First-principles data

r2SCAN+rVV10 predicts that the (10-13) surface of Ge2Te3 [P-31m] has a surface energy of 0.26 J m-2. r2SCAN predicts that the (101) surface of La2Si [I4/mcm] has a surface energy of 0.80 J m-2. r2SCAN predicts that the (010) surface of Tc-Co compound Tc3Co [Pmm2] has a surface energy of 2.62 J m-2. r2SCAN predicts that the (22-1) surface of LuThSi2 [C2/c] has a surface energy of 1.11 J m-2. r2SCAN gives the (01-11) surface of Ti8Al4CN3 [P-3m1] a surface energy of 2.04 J m-2. r2SCAN predicts that the (301) surface of Rb2Sn2O3 [I213] (remark: may be polar) has a surface energy of 0.55 J m-2. r2SCAN predicts that the (11-20) surface of lanthanum yttrium silver fluoride (LaY2Ag3F12) [P-6] has a surface energy of 0.63 J m-2. r2SCAN predicts that the (010) surface of Zr2Si3Se [Cmcm] has a surface energy of 0.21 J m-2. r2SCAN+rVV10 gives the (01-1) surface of beryllium fluoride (BeF2) [P-1] a surface energy of 0.53 J m-2. r2SCAN+rVV10 gives the (010) surface of Ag2CdSnTe3S [Cm] (remark: perhaps lowered by a distortion) a surface energy of 0.47 J m-2. r2SCAN gives the (01-12) surface of vanadium rhenium osmium germanide (V3Re3OsGe) [R-3m] a surface energy of 3.03 J m-2. r2SCAN gives the (001) surface of calcium rhodium oxide (CaRh2O4) [Pnma] a surface energy of 1.67 J m-2. r2SCAN predicts that the (201) surface of Pt-In compound PtIn [P2_13] has a surface energy of 1.12 J m-2. r2SCAN predicts that the (0001) surface of Th3Sr2Si3C [P6_3/mcm] (another cut of the same face) has a surface energy of 0.99 J m-2. r2SCAN+rVV10 gives the (40-3) surface of NbOI3 [C2] a surface energy of 0.15 J m-2. r2SCAN gives the (10-13) surface of Na3AgY4CdF18 [P3] a surface energy of 0.70 J m-2. r2SCAN predicts that the (111) surface of Ir-Be-Zn-Ga compound Ir6BeZnGa4 [P4mm] has a surface energy of 1.96 J m-2. r2SCAN predicts that the (100) surface of cobalt gallium aluminum oxide (CoGaAl2O6) [P2/c] (ISPIN = 1) has a surface energy of 1.65 J m-2. r2SCAN+rVV10 predicts that the (101) surface of magnesium hafnium tin selenide (Mg2HfSn2Se8) [P4_3] (remark: perhaps lowered by a distortion) has a surface energy of 0.49 J m-2. r2SCAN gives the (010) surface of Co-Cu-In-Sn compound CoCuIn2Sn4 [C2/m] (ISPIN = 1) a surface energy of 0.38 J m-2. r2SCAN gives the (011) surface of Na7O6P [P2_1] (another cut of the same face) a surface energy of 0.52 J m-2. r2SCAN+rVV10 gives the (211) surface of Cd2GeTe4 [P-42m] (remark: may be polar) a surface energy of 0.49 J m-2. r2SCAN predicts that the (211) surface of Ni-Rh-Pt compound Ni2Rh3Pt3 [Im-3m] has a surface energy of 2.16 J m-2. r2SCAN gives the (011) surface of Ti3BO [Cmcm] a surface energy of 2.20 J m-2.